Simulation summary

Q: What does r2SCAN give for tetragonal CaLa₃Ga₄ intermetallic in P4/mmm?
A: The CIELAB lightness L* is 85, the redness (a*) is -4, the b* is 1 and the CIELAB chroma is 4.

Q: What does r2SCAN give for the Mössbauer signal from 119Sn nuclei in monoclinic ZnSnP₄O₁₂ in C2/c?
A: The chemical isomer shift of tin relative to SnO₂ or CaSnO₃ is 4.70 mm/s, the Sn Mössbauer ΔE_Q is -0.42 mm/s, the EFG V_zz (Sn) is 4.44 ×10²¹ V/m² and the EFG asymmetry (Sn) is 0.96.

Task: estimate the r2SCAN result for tetragonal ThCo₂Si₂ (thorium cobalt silicide) in I4/mmm.
Answer: Th atomic magnetic moment μ(Th) -0.04 μ_B and Co atomic magnetic moment μ(Co) 0.82 μ_B

Task: estimate the r2SCAN result for orthorhombic Hf₄ZnN₂ (hafnium zinc nitride) in Cmcm.
Answer: hafnium 5d density of states at the Fermi energy per eV per hafnium atom 0.38, zinc 3d density of states at the Fermi energy per eV per zinc atom 0.018 and nitrogen 2p density of states at the Fermi energy per eV per nitrogen atom 0.041

Task: estimate the r2SCAN result for monoclinic Ca₂YNbO₆ (calcium yttrium niobium oxide) in C2/m.
Answer: bulk elastic modulus 154 GPa

Q: What does r2SCAN+rVV10 shifted to the HSE06 gap give for tetragonal K₄SI₂ in I4/mmm?
A: The calculated onset energy in excess of the band gap E_g is 0.14 eV, the photon energy hν at the 10 per micron onset of direct absorption is 5.09 eV, the optical absorption coefficient for vertical transitions at a wavelength of 589 nm is 0.00 per μm and the η_max of an ideal 0.5 μm thick solar cell (direct transitions only) is 9.0 %.

Task: estimate the r2SCAN+rVV10 result for orthorhombic Y₅Ru₂Te₂ (yttrium ruthenium telluride) in Cmce.
Answer: ω_p 2.03 eV, root mean square (RMS) electron velocity on the Fermi surface 3.21 ×10⁵ m/s, resistivity–mean free path product (ρλ) 40.6 ×10⁻¹⁶ Ω m², smallest principal plasma frequency 0.90 eV, largest principal plasma frequency 2.49 eV and product of resistivity and electron mean free path along the most favourable axis 26.0 ×10⁻¹⁶ Ω m²

Q: What does r2SCAN give for BaCaLa2Pt in P4/mmm?
A: The imaginary part of the interband dielectric function at 3 eV is 6.1 and the imaginary part of the interband dielectric function at 5 eV is 4.0.

Q: What does r2SCAN+rVV10 give for triclinic C₁₆H₁₄ClNO₃S in P1?
A: The m_e* (2° from [100]) is 2.8 m₀ and the electron effective mass along c is 18 m₀.

Q: What does HSE06 give for mullite-type Bi₂Fe₂Al₂O₉?
A: The calculated min. direct gap is 4.11 eV and the calculated band gap with SOC is 3.93 eV.

Task: estimate the r2SCAN+rVV10 shifted to the HSE06 gap result for CsLaZnTe3 in Cmcm.
Answer: long-wavelength refractive index 2.49, optical permittivity ε_opt 6.19, real refractive index (589 nm) 2.75, birefringence Δn at long wavelengths 0.158, double refraction for 589 nm light 0.234 and photon energy hν at the 1 per micron onset of direct absorption 2.49 eV

Q: What does HSE06 give for monoclinic Sr₂CaUP₄ (strontium calcium uranium phosphide) in P2/m?
A: The calculated min. direct gap is 1.02 eV, the calculated band gap with SOC is 0.34 eV and the calculated spin-orbit-corrected direct band-gap energy is 0.79 eV.

Q: What does r2SCAN+rVV10 give for orthorhombic Na₂SnBr₅ (sodium tin bromide) in Cmcm?
A: The nearest-neighbour Sn–Br distance is 2.65 angstrom and the nearest-neighbour Na–Br distance is 2.85 angstrom.

Task: estimate the r2SCAN+rVV10 result for K4N2Br3 in C2/c.
Answer: mean Bader charge on potassium atoms 0.84 e, mean Bader charge on nitrogen atoms -0.42 e and mean Bader charge on bromine atoms -0.84 e

Task: estimate the r2SCAN result for Zr4GaC2Sb in P-6m2.
Answer: spectral width of the indefinite-permittivity range 0.00 eV and average interband ε₂ between 800 and 2500 nm 38

Q: What does r2SCAN give for orthorhombic AuCrSnSe₃ (gold chromium tin selenide) in Cmcm?
A: The average Bader volume of Au is 24.9 Å³, the average Bader volume of Cr is 11.4 Å³, the average Bader volume of Sn is 21.2 Å³ and the average Bader volume of Se is 27.3 Å³.

Q: What does HSE06 give for orthorhombic Ag₂NiCl₆ (silver nickel chloride) in Pnnm?
A: The largest unsigned sphere-projected magnetic moment among nickel sites is 1.68 μ_B, the largest unsigned sphere-projected magnetic moment among silver sites is 0.36 μ_B and the largest unsigned sphere-projected magnetic moment among chlorine sites is 0.14 μ_B.

Task: estimate the r2SCAN+U result for SrV3O8 in C2/m.
Answer: electron effective mass along [010] 1.1 m₀, m_e*[100] 1.6 m₀ and m_e* (⊥ ab) 21 m₀

Q: What does r2SCAN give for tetragonal HfIrPtZn intermetallic in I4̄m2?
A: The density of states at the Fermi level with spin-orbit coupling is 0.27 per eV per atom and the binding energy per atom relative to free atoms (SOC included) is 5.64 eV per atom.

Task: estimate the r2SCAN + SOC result for monoclinic AgSnO(AsO₄) in C2/c.
Answer: spin splitting of the valence band 0.00 meV, VB spin-splitting coefficient α 0.00 eV Å, energy separation of the spin-split conduction bands 0.00 meV and spin-splitting strength α in the conduction band 0.00 eV Å

Task: estimate the r2SCAN result for orthorhombic Sr₂Al₃Si (strontium aluminum silicide) in Pmm2.
Answer: C44 30.9 GPa, C55 50.9 GPa and C66 31.5 GPa

Task: estimate the r2SCAN result for tetragonal Ag₂Au₉Ge (silver gold germanide) in P4/mmm.
Answer: average interband ε₂ between 800 and 2500 nm 55

Task: estimate the HSE06 result for rhombohedral Cs₃Rb₃MgCl₈ (cesium rubidium magnesium chloride) in R3̄m.
Answer: calculated bandgap 5.66 eV

Task: estimate the r2SCAN+U+rVV10 result for monoclinic C₄H₈K₂N₄NiO₁₀ in P2₁/c.
Answer: mean Bader charge on potassium atoms 0.88 e, mean Bader charge on nickel atoms 1.00 e, mean Bader charge on carbon atoms 1.50 e, mean Bader charge on oxygen atoms -1.09 e, mean Bader charge on nitrogen atoms -0.74 e and mean Bader charge on hydrogen atoms 0.64 e